{"compound": "cubic AuPdSb", "space_group": "#198", "method": "sX-LDA", "calculated energy band gap [eV]": 0.00}
{"compound": "triclinic NaAg2BiBrCl5", "space_group": "#1", "method": "GW (G₀W₀@r²SCAN)", "calculated energy band gap [eV]": 4.52}
{"compound": "orthorhombic Y6Zn3AlGa2", "space_group": "#71", "method": "SG4", "calculated energy band gap [eV]": 0.00}
{"compound": "TaRuSb", "space_group": "F-43m", "method": "DD-RSH-CAM", "calculated energy band gap [eV]": 1.09}